Calculated properties

When the reaction Sn-O + HCl → Sn-Cl + H-O of one molecule with one Sn-O bond in amorphous SnO2 (at one 2.05 Å bond picked for a low transition state, with the attacked Sn bonded to 5 O, and the leaving O to 3 Sn at angles of 106° and 126° to the bond) is calculated with PBE0-D3(BJ) on r2SCAN+rVV10 geometries (remark: the same calculation in r2SCAN+rVV10 missed its lab check on reaction energies; a learned potential made the glass; other bonds change too; the search is unsure in glasses with a metal; the molecule falls apart with no barrier; the attacked bond doesn't fully break), the reaction energy ΔE referenced to the isolated molecule and the bare glass, negative if favorable is 0.10 eV.

When the dissociation of adsorbed SiH3CH3 into adsorbed CH3 and SiH3 on the Si-terminated Mo5Si3(110) surface is calculated with optB88-vdW//rev-vdW-DF2 (remark: not checked against measurements), the ΔEr (each adsorbed species calculated separately) is -0.23 eV.

When the reaction Hf(MeCp)2* → Hf(cyclo[C(CH2)CHCHCHCH])(MeCp)* + H* on Hf/N-terminated HfN(100) is calculated with r2SCAN+rVV10//rev-vdW-DF2 (remark: this method puts whole depositions too far uphill; an adsorbate's ring lies on the surface, and has nearly left its metal), the ΔEr (each adsorbed species calculated separately) is -1.26 eV.

When the reaction Si-O + HCl → Si-Cl + H-O of one molecule with one Si-O bond in amorphous Hf2Si2O5N2 (lowest found in a search over such bonds) is calculated with r2SCAN+rVV10 (remark: this method missed its lab check on reaction energies; a learned potential made the glass; the search is unsure in glasses with a metal; the attacked bond doesn't fully break), the reaction energy ΔE referenced to the isolated molecule and the bare glass, negative if favorable is -0.20 eV.

When the surface reaction CH2CCH(CH2)O(ads) + O(ads) → CH2CH(O)CCH(ads) + OH(ads) on Ir(100) is calculated with rev-vdW-DF2 (remark: not checked against measurements), the ΔEr (each adsorbed species calculated separately) is -0.36 eV.

When the dissociation of adsorbed AlH(CH3)2Cl into adsorbed AlH(CH3)Cl and CH3 on the Al-terminated NiAl(100) surface is calculated with r2SCAN+rVV10//rev-vdW-DF2 (remark: this method puts whole depositions too far uphill; a bond is so stretched that an adsorbate may be little more than its pieces), the ΔEr (each adsorbed species calculated separately) is -0.59 eV.

When acetylacetonate release RhO(acac)* → RhO* + acac* on rhodium (100) (acac: acetylacetonate) is calculated with RPBE//rev-vdW-DF2 (remark: this method puts whole depositions too far uphill), the ΔEr (each adsorbed species calculated separately) is 0.21 eV.

When the ligand transfer F* + Hacac → acac* + HF, which hands acac to a top Al atom (originally bonded to 5 F) on amorphous AlF3 (cell area 1.39 nm²) is calculated with ωB97M-V//r2SCAN+rVV10 (remark: not checked against measurements; one site of one small amorphous model; the product has a lower form), the reaction energy from the separated reactants to the separated products is 0.64 eV and the product desorption energy is 1.69 eV.

When the reaction CH2CCHC(CH)O* → CH2CCHCO* + CH* on Al/Ru-terminated RuAl(110) is calculated with RPBE//rev-vdW-DF2 (remark: not checked against measurements), the ΔEr (each adsorbed species calculated separately) is -0.36 eV.

When the reaction CH2CHCH* → CHCHCH* + H* on Ni-terminated δ-Ni2Si(100) (axes b < a < c) precovered with 15.3 Si per nm² (1.05 nm² cell) is calculated with rev-vdW-DF2 (remark: not checked against measurements; the surface itself rearranges), the ΔEr (each adsorbed species calculated separately) is 0.27 eV.

When the etch step (*N)2(*NH)Si(NH2) + HCl(g) → (*N)2(*NH)SiCl + NH3(g) (HCl replacing NH2) on β-Si3N4(0001) with 6.0 NH2 and 6.0 NH per nm² (1.50 nm² cell) is calculated with ωB97M-V//r2SCAN+rVV10 with a CCSD(T) cluster correction (remark: not checked against measurements), the reaction energy from the separated reactants to the separated products is -0.42 eV, the ΔE_rxn (separated reactants → adsorbed products, before desorption) is -0.69 eV and the product desorption energy is 0.27 eV.

When the dissociation of adsorbed SiH3CH3 into adsorbed CH3 and SiH3 on Si-terminated Mo3Si(110) with 8.9 preadsorbed Cl atoms per nm² (A = 1.35 nm²) is calculated with optB88-vdW//rev-vdW-DF2 (remark: not checked against measurements; the layer rearranges into a higher form than its reference, and a lower one may exist), the ΔEr (each adsorbed species calculated separately) is 1.80 eV.